Computed values

1. CuKC2 (space group P4/mmm, #123): DFT-HSE06 formation energy 0.23 eV per atom
2. Hg6ZnS2Se5 (space group R3m), +3.38% shear strain between [0001] and [1-100]: DFT-PBEsol calculated Eg 0.00 eV
3. ordered Mg0.25Hg0.5Zn0.25Se (space group R3m, #160), +2.4% uniaxial deformation along [0001]: DFT-r2SCAN volume 27.2 Å³/atom
4. MoTl6O12 (space group R-3, #148): PET-OMAD-S (machine-learned potential) B0 127 GPa
5. AlLuO3 (space group P21/m, #11): DFT (LDA) formation energy -3.61 eV per atom
6. ordered In0.8Ga0.2N (space group Imm2, #44): GFN1-xTB (tight binding) frequency of the lowest Γ-point optical mode (negative values denote imaginary frequencies) 63.37 cm-1
7. Mg3Zr2 (space group R-3m): DFT (LDA) volume 21.8 Å³/atom
8. Na2GeMoN4 (space group I-4, #82), +1.6% [001] uniaxial strain, lateral dimensions fixed: DFT-PBEsol low-frequency dielectric constant 13.5
9. 1T-WS2 (space group P-3m1, #164): rVV10 density of electronic states g(E) within roughly 0.4 eV on either side of the Fermi level 0.455 states/eV per atom, maximum zone-centre vibrational frequency of the computational cell 366.4 cm-1
10. ordered Hg0.5Zn0.5Se0.75Te0.25 (space group P-4m2, #115): DFT-PBEsol frequency of the lowest Γ-point optical mode (negative values denote imaginary frequencies) 13.82 cm-1
11. CsNO2 (space group Amm2, #38): DFT-PBEsol volume 19.9 Å³/atom
12. ordered Hg0.75Zn0.25Se0.25Te0.75 (space group Pmm2, #25), +1.6% biaxial strain parallel to (001): HISS calculated smallest direct gap 0.623 eV, E_strained − E_unstrained 2.998 meV/atom, average of the two in-plane principal stresses (tension taken as positive) 0.953 GPa
13. AlPdNb (space group I4mm, #107): SevenNet-l3i5 (machine-learned potential) volume 16.0 Å³/atom
14. ordered PdTeSe0.5S0.5 (space group Pm, #6): DFT-PBEsol B0 76 GPa
15. InGa3AsSb3 (space group Cm), at 3 GPa: DFT-r2SCAN cell length a 6.179 Å, cell parameter along the b axis 5.405 Å, cell length c 10.69 Å, calculated density 7.110 g/cm^3, average nearest-neighbor distance ⟨dNN⟩ 2.737 Å, shortest Ga–neighbor distance in the first coordination shell 2.627 Å
16. Cu2Ga2Se3Te (space group C2), +3.6% shear strain between [100] and [010]: DFT (LDA) E_strained − E_unstrained 3.890 meV/atom, shear stress 1.544 GPa